Crystal, Method, Shortest bond from adsorbate O to surface Rh [Å], O-H bond length within the adsorbate [Å]
OH on Rh(111), rev-vdW-DF2, 2.14, 0.97